compound & symmetry & method & result & experiment \\
\hline
rhombohedral K$_{6}$GeBr$_{8}$ & R$\bar{3}$ & r²SCAN+rVV10 & EFG V$_{zz}$ (K) -0.65 ×10²¹ V/m²; K quadrupolar asymmetry parameter η$_{Q}$ 0.82; K NQCC (absolute value) 0.952 MHz; highest-frequency K NQR line 0.527 MHz; EFG V$_{zz}$ (Ge) 0.20 ×10²¹ V/m²; Ge quadrupolar asymmetry parameter η$_{Q}$ 0.00 & - \\
triclinic Gd$_{7}$CoI$_{12}$ & P1 & r²SCAN+rVV10 & hull distance 9 meV atom⁻¹; cohesive energy 4.01 eV/atom; calculated density 6.09 g/cm³; heat of formation with spin-orbit effects included -1.376 eV/atom & - \\
hexagonal Zr$_{2}$NiSiP & P6$_{3}$/mmc & r²SCAN & EFG V$_{zz}$ (Zr) -2.08 ×10²¹ V/m²; Zr quadrupolar asymmetry parameter η$_{Q}$ 0.00; Zr NQCC (absolute value) 8.84 MHz; highest-frequency Zr NQR line 2.65 MHz; EFG V$_{zz}$ (Ni) 2.04 ×10²¹ V/m²; Ni quadrupolar asymmetry parameter η$_{Q}$ 0.00 & - \\
cubic Y$_{4}$Sn$_{3}$ & I$\bar{4}$3d & r²SCAN & DOS at the Fermi level 0.098 per eV per atom & - \\
zavaritskite (bismuth oxyfluoride) & - & r²SCAN & calculated minimum vertical gap between the valence and conduction bands 3.49 eV; calculated E$_{gap}$ with SO coupling 2.59 eV & band gap 3.6 eV (matlockite (PbFCl) type), band gap 3.6 eV (direct) \\
rhombohedral Sc$_{4}$AgZnGa$_{2}$ & R$\bar{3}$m & r²SCAN & 11 component of the elastic stiffness tensor in Voigt notation 165 GPa; 12 component of the elastic stiffness tensor in Voigt notation 53.4 GPa; 13 component of the elastic stiffness tensor in Voigt notation 39.8 GPa; 33 component of the elastic stiffness tensor in Voigt notation 180 GPa; 44 component of the elastic stiffness tensor in Voigt notation 41.7 GPa; 14 component of the elastic stiffness tensor in Voigt notation -19.9 GPa & - \\
monoclinic TlSrF$_{5}$ & C2/c & r²SCAN & hull distance 79 meV atom⁻¹; cohesive energy 4.11 eV/atom; calculated density 4.84 g/cm³; heat of formation with spin-orbit effects included -2.906 eV/atom & - \\
triclinic C$_{12}$H$_{10}$ClFN$_{2}$O$_{2}$ & P$\bar{1}$ & r²SCAN+rVV10 & mean net atomic charge of C from Bader analysis 0.30 e; mean net atomic charge of H from Bader analysis 0.24 e; mean net atomic charge of O from Bader analysis -1.25 e; mean net atomic charge of N from Bader analysis -1.34 e; mean net atomic charge of Cl from Bader analysis -0.21 e; mean net atomic charge of F from Bader analysis -0.70 e & - \\
orthorhombic ScAg$_{7}$Zn$_{5}$ & Imm2 & r²SCAN & ΔH$_{f}$ -0.1 eV/atom & - \\
orthorhombic ErAuAl & Pnma & r²SCAN & interband part of Im ε(ω) at a photon energy of 3 eV 9.1; interband part of Im ε(ω) at a photon energy of 5 eV 8.6 & - \\
monoclinic Fe$_{4}$ZnN & C2/c & r²SCAN & N NQCC (absolute value) 0.659 MHz; highest-frequency N NQR line 0.575 MHz & - \\
tetragonal Cs$_{2}$TlCd$_{2}$Br$_{7}$ & I4/mmm & r²SCAN + SOC & SOC-induced valence-band spin splitting 0.00 meV; valence-band linear Rashba/Dresselhaus spin-splitting coefficient 0.00 eV Å; spin splitting Δ$_{CB}$ 0.00 meV; k-linear conduction-band spin-splitting coefficient 0.00 eV Å & - \\
La6RuAu5 & Immm & r²SCAN & mean net atomic charge of La from Bader analysis 1.41 e; mean net atomic charge of Ru from Bader analysis -1.67 e; mean net atomic charge of Au from Bader analysis -1.36 e & - \\
trigonal LaYPt$_{2}$Ga$_{2}$ & P$\bar{3}$m1 & r²SCAN & nearest-neighbour Pt–Ga distance 2.57 Å; nearest-neighbour Y–Ga distance 3.05 Å; nearest-neighbour La–Pt distance 3.30 Å & - \\
C9H15NO3 & P21 & r²SCAN+rVV10 shifted to the HSE06 gap & refractive index for 589 nm light polarised at an angle of 33° to the a-axis 1.56; b-axis refractive index at 589 nm 1.58; refractive index at 589 nm at 33° to the c axis 1.64 & - \\
triclinic CdAlCl$_{4}$ & P$\bar{1}$ & r²SCAN+rVV10 & bulk modulus 11 GPa & - \\
trigonal AcAlTeO$_{6}$ & P$\bar{3}$1c & r²SCAN shifted to the HSE06 gap & index of refraction at 589 nm for light polarized perpendicular to the c-axis 1.84; c-axis refractive index at 589 nm 1.83 & - \\
orthorhombic ErZn$_{2}$ & Imma & r²SCAN & 5d-projected local density of states at the Fermi level per eV per erbium atom 0.95; 3d-projected local density of states at the Fermi level per eV per zinc atom 0.012 & - \\
orthorhombic Sc$_{3}$Zr$_{2}$In$_{3}$ & Immm & r²SCAN & mean net atomic charge of Sc from Bader analysis 1.25 e; mean net atomic charge of Zr from Bader analysis 0.31 e; mean net atomic charge of In from Bader analysis -1.46 e & - \\
monoclinic La$_{3}$Ag$_{2}$Sn$_{4}$ & C2/m & r²SCAN & average volume per atom 28 Å3/atom & - \\
LaEuPd2As2 & P-3m1 & r²SCAN & Bader volume averaged over La sites 21.4 Å3; Bader volume averaged over Eu sites 19.4 Å3; Bader volume averaged over Pd sites 22.0 Å3; Bader volume averaged over As sites 24.5 Å3 & - \\
cubic Tl$_{3}$CrSe$_{4}$ & I$\bar{4}$3m & r²SCAN+rVV10 & magnetisation μ$_{0M}$ 0.052 T; spin polarization at E$_{F}$ 100 % & - \\
Sn2SiS4 & P21/m & r²SCAN+rVV10 & mean net atomic charge of Sn from Bader analysis 1.12 e; mean net atomic charge of Si from Bader analysis 2.70 e; mean net atomic charge of S from Bader analysis -1.23 e & - \\
monoclinic Rb$_{2}$ZnAsH & P2$_{1}$/m & r²SCAN + SOC & SOC-induced valence-band spin splitting 0.00 meV; valence-band linear Rashba/Dresselhaus spin-splitting coefficient 0.00 eV Å; spin splitting Δ$_{CB}$ 0.00 meV; k-linear conduction-band spin-splitting coefficient 0.00 eV Å & - \\